We ran RPBE+D3 on In3GaAsSb3 (space group Cm) (remark: doubtful: it includes the strain energy of another functional's geometry) and found that its formation energy is -0.17 eV per atom.

When ScTaO4 (space group P-4m2) is calculated with DFT-PBE, the formation energy is -3.09 eV per atom.

We ran DFT-r2SCAN on Th2SbPTe2 (space group P-4m2) and found that its formation energy is -1.24 eV per atom.

We ran DFT-PBE on TiCo6Si2Ge4 (space group P-6m2) (remark: doubtful: it includes the strain energy of another functional's geometry) and found that its formation energy is -0.30 eV per atom.

When NaMnCu2F7 (space group C2/c) is calculated with PBE+U, the formation energy is -2.33 eV per atom.

We ran DFT-PBE on perovskite BaSnO3 (initial space group R3m) (remark: doubtful: it includes the strain energy of another functional's geometry) and found that its formation energy is -2.11 eV per atom.

We ran DFT-PBE on Pb3Zr2TiO9 (space group Amm2) and found that its formation energy is -2.41 eV per atom.

We ran DFT-PBE on Sn3HfO8 (space group P2) (remark: doubtful: it includes the strain energy of another functional's geometry) and found that its formation energy is -2.06 eV per atom.

When YSc4N5 (space group Immm) is calculated with DFT-PBE, the formation energy is -1.84 eV per atom.

When Sr2OF2 (space group Cmmm) is calculated with SevenNet-0+D3(BJ) (machine-learned potential), the formation energy is -3.29 eV per atom.

We ran DFT-PBE on HgZnSSe (space group R3m) and found that its formation energy is -0.43 eV per atom.

When SnPbSeTe (space group Pm) is calculated with PET-OMAD-S (machine-learned potential) (remark: doubtful: it includes the strain energy of another functional's geometry), the formation energy is -0.39 eV per atom.

When Mg3ReH7 (space group P6_3/mmc) is calculated with DFT-PBEsol, the formation energy is -0.30 eV per atom.

We ran PET-MAD-S 1.6 (machine-learned potential) on In2AuCl3 (space group P-3m1) and found that its formation energy is -0.56 eV per atom.

We ran DFT-PBEsol on BaSrHg10 (space group P6/mmm) and found that its formation energy is -0.29 eV per atom.

When BaPbHf2O6 (space group Pmm2) is calculated with DFT-PBEsol, the formation energy is -3.09 eV per atom.

When Cu2AuSn (space group Fm-3m) is calculated with DFT-r2SCAN, the formation energy is 0.05 eV per atom.

When Cs2PdF6 (space group Fm-3m) is calculated with DFT-PBEsol, the formation energy is -2.15 eV per atom.

We ran DFT-PBE on CuBiH4 (space group Cmmm) and found that its formation energy is 0.51 eV per atom.

We ran PET-MAD-S 1.6 (machine-learned potential) on Hf3Ge3N8 (space group C2) and found that its formation energy is -0.91 eV per atom.

We ran SevenNet-l3i5 (machine-learned potential) on Pt10In2CTe (space group Pmmm) and found that its formation energy is -0.01 eV per atom.

We ran DFT-PBEsol on ScNbO4 (space group I-4m2) and found that its formation energy is -3.13 eV per atom.

When PtCu2Al (space group R3m) is calculated with DFT (LDA) (remark: doubtful: it includes the strain energy of another functional's geometry), the formation energy is -0.41 eV per atom.

When Ti2PtNiSi4 (space group Pm) is calculated with DFT (LDA), the formation energy is -0.59 eV per atom.

We ran DFT-PBE on TiNiAl2 (space group I4/mmm) and found that its formation energy is -0.32 eV per atom.

When a 2D slab of MnZnPCl is calculated with DFT-PBE (remark: not the ground state), the formation energy is -0.34 eV per atom.

When ordered HgS0.6Se0.4 (space group R3m) is calculated with PET-MAD-S 1.6+D3(BJ) (machine-learned potential), the formation energy is -0.25 eV per atom.

We ran MACE-MPA-0 (machine-learned potential) on Bi4AsO4Br (space group C2/m) and found that its formation energy is -1.01 eV per atom.

We ran SevenNet-0 (machine-learned potential) on Ru7Ir3 (space group P-6m2) and found that its formation energy is 0.03 eV per atom.

When Y3PbC (space group Pm-3m) is calculated with DFT-r2SCAN, the formation energy is -0.77 eV per atom.

When La2BiAlO6 (space group P4/mmm) is calculated with DFT-PBEsol, the formation energy is -2.43 eV per atom.

When Y2ScInN4 (space group Pmmm) is calculated with DFT (LDA), the formation energy is -1.63 eV per atom.